Crystal  Space group  Case  Functional  Remark  Result
Ga(SO4)F  P-1, #2  (001) slab, terminated by half a plane of Ga over O, from the bulk band edges  r2SCAN  -  electron affinity χ 4.33 eV
Ti2PtAuAl2  P-6m2  (0001) surface, ending in AuAl over Ti  r2SCAN  -  work function Φ 4.79 eV
CaPdAgGe2  I-4m2  (001) surface, ending in Ca over Ge and, on the other side, ending in Ge over PdAg  r2SCAN  -  average surface energy of the two slab faces 1.04 J/m^2; mean direction-averaged surface stress (tensile positive) -1.2 N/m
Ba4Zr3TiO12  P4/mmm  (101) surface, ending in O (out of BaO) over TiO (out of TiO2), O (out of BaO), ZrO (out of ZrO2) and BaO, from the bulk band edges  HSE06  -  electron affinity χ 3.63 eV
MgCd4S5  R3m  Mg vacancy, in the growth that favours it most  r²SCAN+rVV10 with HSE06 band edges  further charges may be stable  formation energy at the VBM for charge state +2 1.47 eV; formation energy at the VBM for charge state 0 2.79 eV; formation energy at the VBM for charge state -1 3.32 eV; formation energy at the VBM for charge state -2 4.62 eV
LiErGe  P-62m, #189  (10-10) slab, terminated by Er over Ge  r2SCAN  -  specific surface energy 1.42 J/m^2
NbIrSi  Pnma, #62  (210) slab, terminated by Si over Nb  r2SCAN  -  outward shift δz of outer Si atoms with respect to mid-slab 0.01 Å
TiSnS4  C2/m, #12  -  r²SCAN+rVV10  -  monolayer ionization potential 6.73 eV; electron affinity (EA) of a single layer 6.36 eV; vertical distance between the top and bottom atoms of a layer 2.88 Å; monolayer strain on release from the crystal 0.0 %; interlayer distance in the bulk crystal 5.85 Å; closest interlayer contact distance 3.56 Å
HoCoGa  Pnma  (001) surface, ending in Ho over Ga  r2SCAN  -  outward shift δz of outer Ho atoms with respect to mid-slab -0.32 Å
Mg2TeSe  I-42d, #122  (110) slab, terminated by Mg over TeSe, from the bulk band edges  HSE06  -  valence band maximum below the vacuum level 6.46 eV
WO(P2O7)  C2/m  N on O's site, site 4i at 0.37 0 0.19  r²SCAN+rVV10 with HSE06 band edges  -  ZPL energy for electron capture by the 0 charge state 1.89 eV; Franck–Condon relaxation energy on electron trapping by the 0 charge state 1.12 eV; mean phonon energy of the q → q − 1 electron-capture transition with q = 0 87 meV; lower bound on the Huang–Rhys factor S for electron capture in charge state 0 12.8; classical electron capture barrier for charge state 0 0.14 eV; emission maximum assuming radiative electron capture by a center of charge 0 0.78 eV
Sc2Zn3  Cmcm, #63  (001) slab, terminated by Sc2Zn3 over Sc2Zn3  r2SCAN  -  outward shift δz of outer Zn atoms with respect to mid-slab 0.01 Å
WZ AlAs  -  N substitutional on As  r²SCAN with HSE06 band edges  -  number of unpaired electrons in the 0 charge state 0.00; number of unpaired electrons in the -1 charge state 1
Y3Sn4  Cmcm  -  r2SCAN  -  bandgap calculated with spin–orbit coupling (SOC) 0.00 eV
Bi2O3  P-42_1c, #114  O self-interstitial  r²SCAN with HSE06 band edges  further charges may be stable  (0/2-) charge transition level above the VBM 1.46 eV; (0/2-) charge transition level below the CBM 1.22 eV
Ca4GeN4  P21/c  C on N's site, site 4e at 0.4 0.52 0.61  r²SCAN with HSE06 band edges  further charges may be stable  ZPL energy for hole capture by the -1 charge state 1.64 eV; Franck-Condon shift dFC for capture of a hole by a center of charge -1 0.48 eV; emission peak energy for radiative hole capture in charge state -1 1.16 eV; luminescence band width at room temperature for capture of a hole by the defect with charge -1 0.44 eV